r2SCAN+U+rVV10 gives CsNaFe2I8 (space group P-3) a net magnetization of 0.00 Bohr magnetons per atom.

r2SCAN+rVV10 predicts that monoclinic cesium cerium zirconium selenide Cs2Ce2ZrSe6 (space group C2/m) has a net magnetization of 0.00 Bohr magnetons per atom.

r2SCAN+U predicts that tetragonal sodium thorium plutonium fluoride Na2ThPuF8 (space group I-4m2) has a net magnetization of 0.50 Bohr magnetons per atom.

DFT-r2SCAN predicts that cubic NiRhPdAl intermetallic (space group F-43m) has a net magnetization of 0.00 Bohr magnetons per atom.

r2SCAN+U+rVV10 predicts that tetragonal radium manganese iodide RaMnI4 (space group I41/amd) has a net magnetization of 0.00 Bohr magnetons per atom.

DFT-r2SCAN gives orthorhombic V2Co3Pt intermetallic (space group Cmmm) a net magnetization of 0.00 Bohr magnetons per atom.

DFT-r2SCAN predicts that NbMnRuRh (space group F-43m) has a net magnetization of 1.23 Bohr magnetons per atom.

DFT-r2SCAN gives tetragonal rubidium chromium hydride Rb2CrH5 (space group P4/mmm) a net magnetization of 0.00 Bohr magnetons per atom.

DFT-r2SCAN predicts that monoclinic sodium niobium oxide NaNb10O18 (space group P21/c) has a net magnetization of 0.03 Bohr magnetons per atom.

DFT-r2SCAN predicts that Sc4GeC2 (space group Cmcm) has a net magnetization of 0.09 Bohr magnetons per atom.

r2SCAN+rVV10 gives monoclinic C4H2CuN2O2 (space group C2/c) a net magnetization of 0.00 Bohr magnetons per atom.

r2SCAN+rVV10 predicts that monoclinic lead gallium uranium chloride PbGa2UCl8 (space group P2/m) has a net magnetization of 0.17 Bohr magnetons per atom.

r2SCAN+U predicts that Cs2U3TaO12 (space group C2/m) has a net magnetization of 0.00 Bohr magnetons per atom.

r2SCAN+U predicts that Ba3CeFe2O8 (space group P-3m1) has a net magnetization of 0.00 Bohr magnetons per atom.

DFT-r2SCAN predicts that cubic TiNi4Pt intermetallic (space group F-43m) has a net magnetization of 0.21 Bohr magnetons per atom.

r2SCAN+rVV10 predicts that orthorhombic neptunium diantimonide (NpSb2) (space group Cmce) has a net magnetization of 0.00 Bohr magnetons per atom.

r2SCAN+rVV10 gives monoclinic mercury iridium bromide HgIrBr6 (space group C2/m) a net magnetization of 0.00 Bohr magnetons per atom.

r2SCAN+U predicts that orthorhombic perovskite VScO3 has a net magnetization of 0.00 Bohr magnetons per atom.

DFT-r2SCAN gives cubic thallium palladium fluoride TlPdF3 (space group Pm-3m) a net magnetization of 0.00 Bohr magnetons per atom.

DFT-r2SCAN predicts that Ti2NbSn (space group Ama2) has a net magnetization of 0.40 Bohr magnetons per atom.

r2SCAN+rVV10 gives hexagonal PaHI2 (space group P63/mmc) a net magnetization of 0.00 Bohr magnetons per atom.

DFT-r2SCAN gives hexagonal Ti5Sn4 intermetallic (space group P63/mcm) a net magnetization of 0.09 Bohr magnetons per atom.

DFT-r2SCAN gives tetragonal barium cerium zinc sulfide BaCe2ZnS5 (space group I4/mcm) a net magnetization of 0.22 Bohr magnetons per atom.

r2SCAN+rVV10 gives orthorhombic potassium copper chloride KCu2Cl4 (space group Fddd) a net magnetization of 0.14 Bohr magnetons per atom.

DFT-r2SCAN gives rhombohedral Ce2Ir3Be intermetallic (space group R-3m) a net magnetization of 0.14 Bohr magnetons per atom.

r2SCAN+U predicts that orthorhombic copper cobalt fluoride CuCoF4 (space group Cmmm) has a net magnetization of 0.33 Bohr magnetons per atom.

r2SCAN+rVV10 gives orthorhombic La3Sb2O (space group Pnma) a net magnetization of 0.04 Bohr magnetons per atom.

r2SCAN+rVV10 predicts that trigonal rubidium silver neptunium bromide RbAgNpBr6 (space group P-31c) has a net magnetization of 0.33 Bohr magnetons per atom.

DFT-r2SCAN gives tetragonal Ti5Mn4Al intermetallic (space group P4/mmm) a net magnetization of 0.23 Bohr magnetons per atom.

r2SCAN+U predicts that triclinic magnesium manganese gallium oxide MgMn2GaO6 (space group P1) has a net magnetization of 0.70 Bohr magnetons per atom.

r2SCAN+U gives LiBa3Mo2O9 (space group P-3m1) a net magnetization of 0.07 Bohr magnetons per atom.

DFT-r2SCAN predicts that Ba2Mg2Ag (space group C2/c) has a net magnetization of 0.14 Bohr magnetons per atom.